DFT results

Q: What does rev-vdW-DF2//r2SCAN+rVV10 give for the reaction [I]* + HfCp(NMe2)3 → NMe2* + [I]Hf(C5H5)(NMe2)2 (HfCp(NMe2)3 = (cyclopentadienyl)tris(dimethylamido)hafnium) at a full inhibitor layer of iodoethane (bound by EtI → C2H4* + I* + ½ H2; 2.5 per nm²) on clean Ru(0001) (1.57 nm² cell) (remark: not checked against measurements; from a constrained structure, not a true saddle)?
A: The transition-state energy (relative to the separated reactants) is 1.75 eV and the activation barrier (from the adsorbed state) is 2.49 eV.

Task: estimate the LAK on r2SCAN geometries result for an O atom (bonded to 3 In and 1 Ga; 3.37 Å from the defect) at an O vacancy (charge 0; the missing O was bonded to 3 In and 1 Ga; nearest metals In at 1.5 Å, Ga at 1.8 Å, In at 2.6 Å, In at 2.7 Å and Ga at 3.2 Å) in low-density non-crystalline InGaZnO4 (mass density 5.53 g/cm³) (remark: such values missed their lab check; a learned potential made the glass; includes a lasting rearrangement of the glass).
Answer: quadrupole coupling C_Q of ¹⁷O -2.07 MHz

Q: What does r2SCAN-D4//ωB97X-D3(BJ) give for the gas-phase dissociative ionization e⁻ + AlCl3(NH3) → AlCl2(NH3) + Cl⁺ + 2 e⁻ (remark: not checked against measurements)?
A: The thermochemical threshold energy at 0 K is 18.28 eV.

Q: What does rev-vdW-DF2 give for an ordered monolayer of the carboxylic acid C5H10O2 (R-COOH → RCOO* + ½ H2, R = butyl) on bare TiN(100) surface (3.74 molecules per nm², 1 per cell) (remark: this kind of calculation missed its lab check)?
A: The monolayer thickness (from the uncoated surface's top atom to the molecules', not counting H) is 5.9 Å.

Q: What does DD-PBE0 give for As substituting for Si at the Σ5 (001) twist grain boundary in diamond-cubic Si (charge 0, one solute atom per 1.48 nm²) (remark: not checked against measurements; a carrier is delocalized, so it depends on the cell's size; its electronic state is unsure)?
A: The segregation energy from a substitutional site in bulk Si (negative if bound) (most stable site) is -0.29 eV.

Q: What does r²SCAN give for an O atom (bonded to 1 Ga and 2 Zn; 3.94 Å from the defect) at an O vacancy holding one H (charge -1; as H on metal; the missing O was bonded to 1 In, 1 Ga and 2 Zn; nearest metals Zn at 2.1 Å, In at 2.3 Å, Zn at 2.3 Å, Ga at 2.5 Å and Ga at 3.4 Å) in amorphous In-Ga-Zn-O (In:Ga:Zn = 1:1:2) (remark: not checked against measurements; a learned potential made the glass; metals trap two of the electrons, and in HSE06 such forms are almost never as stable as charge +1; includes a lasting rearrangement of the glass; without the cell's charged background, about 0.2 eV higher per unit of positive charge; with the core hole its sign may differ)?
A: The initial-state O 1s binding-energy shift (relative to its element's mean in the defect-free film) is -0.60 eV and the initial-state O 1s binding-energy shift (relative to the same atom without the defect) is -0.18 eV.

Q: What does binary-encounter-Bethe (BEB) theory on Hartree-Fock orbitals with an ωB97M-V threshold give for gaseous TiCp(NMe2) (name: (cyclopentadienyl)(dimethylamido)titanium) (remark: not checked against measurements; Hartree-Fock's electronic state may differ from DFT's)?
A: The total electron-impact ionization cross section at 8 eV is 0.269 Å², the total electron-impact ionization cross section at 10 eV is 1.12 Å², the total electron-impact ionization cross section at 12 eV is 2.45 Å², the total electron-impact ionization cross section at 15 eV is 4.56 Å², the total electron-impact ionization cross section at 20 eV is 9.17 Å² and the total electron-impact ionization cross section at 30 eV is 16.0 Å².

Q: What does r²SCAN give for (01-12) cleavage through a layer of interstitial H in aluminium oxide (R-3c) (corundum-type structure, 8.2 H per nm² or 2 per primitive cell of the plane, neutral cell, cut between atomic planes 1.35 Å apart, with O outermost on both sides)?
A: The traction (at a rigid opening of 2.2 Å) is 3.21 GPa.

Task: estimate the transition-state theory on optB88-vdW//r2SCAN+rVV10 result for the reaction O-H* + Ru(C6H6)(chd) → O-Ru(C6H6)(chd·H)* (Ru(C6H6)(chd) = (benzene)(1,3-cyclohexadiene)ruthenium) on a-HfO2 (6.7 OH/nm²) (1.19 nm² cell, gas at 10 Pa) (remark: r2SCAN+rVV10 missed its lab check on sticking probabilities; a lower path may exist; one patch of a glass that a learned potential made; the product can fall back, so it assumes a further step that takes 1 s).
Answer: log10 of the net rate per site in s⁻¹, ignoring competing reactions (150 °C) -7.5, log10 of the net rate per site in s⁻¹, ignoring competing reactions (250 °C) -8.0, log10 of the net rate per site in s⁻¹, ignoring competing reactions (350 °C) -9.1 and log10 of the net rate per site in s⁻¹, ignoring competing reactions (450 °C) -9.9

Task: estimate the TASK result for H interstitial near the SiO2–Si(110) interface (7.7 Å into the Si from interface 1, bonded to 2 Si at charge +1, bonded to 1 Si at charge -1) (remark: one site in one model; the same calculation in HSE06 missed its lab check).
Answer: transition level above valence band of Si (+1/-1) 0.63 eV

Task: estimate the harmonic transition-state theory on optB88-vdW//rev-vdW-DF2 result for the reaction Al(CH3CH(CH2)CH3)(Cp)* → Al(Cp)* + CH3CH(CH2)CH3* on Al-terminated RuAl(100) (remark: the same calculation in rev-vdW-DF2 missed its lab check on barriers; the saddle has no imaginary mode on a rigid slab).
Answer: log10 of the forward rate constant in s⁻¹ (200 °C) 5.9, log10 of the forward rate constant in s⁻¹ (300 °C) 7.3, log10 of the forward rate constant in s⁻¹ (400 °C) 8.3 and log10 of the backward rate constant in s⁻¹ (300 °C, per site at unit coverages) 8.7

Task: estimate the rev-vdW-DF2 result for Rh(acac)3* → Rh(acac)2* + acac* on Si-precovered Rh(111) (10.2 Si/nm²) (1.57 nm² cell, acac: acetylacetonate) (remark: the saddle is mainly another motion than the bond's breaking).
Answer: Rh-O distance in the transition state (breaking bond) 2.14 Å, magnitude of the transition state's imaginary frequency (rigid slab) 32 cm-1, net Bader charge on the adsorbate in the transition state -1.60 e and zero-point correction to the forward barrier -0.03 eV

Q: What does binary-encounter-Bethe (BEB) theory on Hartree-Fock orbitals with an ωB97M-V threshold give for gaseous Bi(SH) (name: (sulfanyl)bismuth) (remark: not checked against measurements)?
A: The peak total electron-impact ionization cross section is 9.47 Å² and the electron energy at the peak of the ionization cross section is 52 eV.

Task: estimate the r²SCAN result for cadmium(II) telluride (F-43m) (in tension along [100], other stresses relaxed) (remark: past the first instability in r2SCAN).
Answer: distance between the Cd-Te neighbours that the load stretches most (at 32.5% tensile strain) 3.025 Å, distance between the Cd-Te neighbours that the load stretches most (at 35% tensile strain) 3.048 Å, distance between the Cd-Te neighbours that the load stretches most (at 37.5% tensile strain) 3.072 Å, distance between the Cd-Te neighbours that the load stretches most (at 40% tensile strain) 3.096 Å, distance between the Cd-Te neighbours that the load stretches most (at 42.5% tensile strain) 3.116 Å and distance between the Cd-Te neighbours that the load stretches most (at 45% tensile strain) 3.133 Å

Q: What does HISS give for an O vacancy near the interface of amorphous HfO2 on amorphous In2O3 (6.5 Å into the amorphous In2O3 from interface 2, at a site bonded to 4 In) (remark: one site in one model; not converged with the cell's size; a lower structure may be missing; the same calculation in HSE06 missed its lab check)?
A: The effective correlation energy U (charge +1) is -0.73 eV.

Q: What does r2SCAN+rVV10//PBE0-D3(BJ) give for the gas-phase reaction IrCl(CO)3 → Ir(CO)3 + Cl (remark: not checked against measurements)?
A: The reaction enthalpy at 298 K is 380.1 kJ/mol.

Q: What does rev-vdW-DF2 give for the transition-state structure for O diffusing into TaSi2(10-12) (Si termination) (1.0 O atoms/nm², between its most stable site on the surface and that up to 2.15 Å deep)?
A: The vibrational frequency of O in the fixed host (lower of two modes across the path) is 362 cm⁻¹ and the vibrational frequency of O in the fixed host (higher of two modes across the path) is 674 cm⁻¹.

Q: What does transition-state theory on optB88-vdW//r2SCAN+rVV10 give for the reaction [S]* + Ta(NMe2)5 → NMe2* + [S]Ta(NMe2)4* (Ta(NMe2)5 = pentakis(dimethylamido)tantalum) at a full inhibitor layer of butanethiol (bound by BuSH → C4H9* + S* + ½ H2; 2.7 per nm²), less one molecule per cell, on clean W(110) (1.48 nm² cell, gas at 10 Pa) (remark: not checked against measurements; from a constrained structure, not a true saddle; the product can fall back, so it assumes a further step that takes 1 s; the separated products may be too high; with estimated vibrations)?
A: The log10 of the net rate per site in s⁻¹, ignoring competing reactions (150 °C) is -11.7, the log10 of the net rate per site in s⁻¹, ignoring competing reactions (250 °C) is -12.5 and the log10 of the net rate per site in s⁻¹, ignoring competing reactions (350 °C) is -13.4.

Task: estimate the rev-vdW-DF2 result for the reaction 8 Mo(s) + (CH3)2NNH2(g) → 2 Mo2C(s) + 2 Mo2N(s) + 4 H2(g) (remark: not checked against measurements).
Answer: electronic reaction energy -3.04 eV, reaction free energy with each gas at 1 bar (200 °C) -5.58 eV, reaction free energy with each gas at 1 bar (300 °C) -5.91 eV and reaction free energy with each gas at 1 bar (400 °C) -6.26 eV

Q: What does r2SCAN+rVV10 give for SiMe3(NEt2) adsorbed on Mo(110), with half a layer of O in threefold hollows (2×1) (coverage 0.89 per nm², intact)?
A: The net Bader charge on the adsorbate is 0.11 e and the work function change on adsorption is -0.79 eV.

Task: estimate the r2SCAN-D4/SMD//B3LYP-D4 result for the aqueous etch step in which acetic acid breaks the Ge-O bond of the GeO2 model cluster Ge(OH)3-OGe(OH)3 (3 further explicit waters, etchant at 1 mol/L, associative path) (remark: this method missed its lab check).
Answer: Gibbs energy of the product complex relative to the separated reactants (25 °C) 19.6 kJ/mol

Q: What does RPBE give for CsCl-type MgRh (Pm-3m) (remark: not checked against measurements)?
A: The ballistic conductance per area (across the (001) plane) is 0.917 ×10¹⁵ S/m², the ballistic conductance per area (across the (110) plane) is 0.925 ×10¹⁵ S/m², the ballistic conductance per area (across the (111) plane) is 0.956 ×10¹⁵ S/m² and the ballistic conductance per area (mean over all planes) is 0.929 ×10¹⁵ S/m².

Q: What does ωB97X-D3(BJ) give for gaseous SnF2Br (name: bromodifluorotin)?
A: The zero-point energy is 0.120 eV.

Task: estimate the detailed balance with unit sticking on rev-vdW-DF2 result for the Al(CH3CH(CH3)O)Cl2 surface species on γ-TiAl(110) cut so that Al forms the outermost layer (remark: this method missed its lab check on binding energies).
Answer: log10 of the desorption rate constant in s⁻¹ (200 °C) -8.7, log10 of the desorption rate constant in s⁻¹ (300 °C) -4.0 and log10 of the desorption rate constant in s⁻¹ (400 °C) -0.8

Task: estimate the LC-ωPBE-D3(BJ)/SMD//B3LYP-D4 result for the breaking of the Ga-O bond in [Ga(OH)3-OSi(OH)3]⁻ (a model cluster for gallium silicate) by HF in aqueous solution (3 further explicit waters, etchant at 1 mol/L, a path on which the metal first binds the new group) (remark: this method missed its lab check; the metal has fewer neighbors than in many solids, so may react far more easily than its film; the metal may hold too few waters; ωB97M-V's barriers on metals are below measured ones; forms with a further bridge, which can be much lower, were left out).
Answer: Gibbs energy barrier at 25 °C (largest rise from the reactants or any minimum reached first) 57.0 kJ/mol and log10 of the Eyring rate per bond in s⁻¹ (25 °C, 1 mol/L of etchant) 2.8

Q: What does HSE06-D3(BJ)//r2SCAN+rVV10 give for the reaction SnH4(g) → SnH3* + H* (dissociative adsorption; SnH3 goes to the Ge atom and H to the Si atom) at the two atoms of one dimer (bare Si and bare Ge) on unpassivated, adsorbate-free Si(001) surface, 2×1 (2.36 nm² cell) (remark: r2SCAN+rVV10 missed its lab check on barriers; a barrierless path may exist)?
A: The activation barrier (from the adsorbed state) is 0.08 eV, the transition-state energy (relative to the separated reactants) is -0.75 eV and the reverse barrier is 1.65 eV.

Task: estimate the HSE06 on r2SCAN geometries result for the 30° partial dislocation of Shockley type in carborundum (F-43m) (Burgers vector 1/6⟨112⟩, line along ⟨110⟩, glide plane (111), core structure: shuffle set, without the glide set's core column, dipole array with cores 14 Å apart) (remark: this method missed its lab check; the cell has little or no gap, so it may not be converged; bands overlap or are partly filled).
Answer: highest filled level above the bulk valence band (over both cores, with a bulk gap of 2.23 eV) 1.45 eV and lowest empty level above the bulk valence band (over both cores, with a bulk gap of 2.23 eV) 1.76 eV

Task: estimate the RPBE//rev-vdW-DF2 result for the decomposition of adsorbed Ir(acac)2 to adsorbed Ir(acac) and adsorbed acetylacetonate on Ir(111) (acac: acetylacetonate) (remark: the barrier may be too low, as DFT didn't follow the whole path; DFT didn't follow the whole path; the saddle is mainly another motion than the bond's breaking).
Answer: activation barrier from the adsorbed reactant 0.54 eV

Q: What does RPBE//r2SCAN+rVV10 give for the reaction Al* + F* + SiI4(g) → AlI* + SiFI3(g) at a top Al atom (originally bonded to 5 F) on 5-coordinate surface site on α-AlF3(01-12) (1.92 nm² cell) (remark: not checked against measurements; a state may be metastable)?
A: The reaction energy of the ligand's uptake is 0.80 eV.

Task: estimate the B2GP-PLYP-D3(BJ)//ωB97X-D3(BJ) result for gaseous TiMeF2 (name: difluoro(methyl)titanium) (remark: not checked against measurements).
Answer: vertical ionization energy 8.78 eV, adiabatic ionization energy 8.36 eV and vertical electron affinity 0.61 eV

Q: What does r²SCAN give for a Zn atom (bonded to 4 O; 3.96 Å from the defect) at an O vacancy (charge 0; the missing O was bonded to 1 Ga and 2 Zn; nearest metals Ga at 1.5 Å, Zn at 1.6 Å, Zn at 2.6 Å, Ga at 2.9 Å and Zn at 3.7 Å) in amorphous In-Ga-Zn-O (In:Ga:Zn = 1:3:6) (remark: not checked against measurements; a learned potential made the glass; includes a lasting rearrangement of the glass; with the core hole its sign may differ)?
A: The initial-state Zn 1s binding-energy shift (relative to its element's mean in the defect-free film) is -0.07 eV and the initial-state Zn 1s binding-energy shift (relative to the same atom without the defect) is -0.04 eV.

Q: What does r2SCAN + Boltzmann transport give for Si-terminated C11b MoSi2(001) with a flat, clean surface (cut with its top layer 1.29 Å above the next (Mo) layer, primitive surface cell) (remark: this method missed its lab check on pure metals)?
A: The diffuseness 1 - p of electron scattering (share of drift momentum lost, 0 if specular) is 0.000, the added resistivity times thickness per surface of a thick film is 0.01 μΩ cm nm, the diffuseness 1 - p of electron scattering (share of drift momentum lost, 0 if specular) (before relaxation) is 0.000 and the added resistivity times thickness per surface of a thick film (if it were fully diffuse) is 62.46 μΩ cm nm.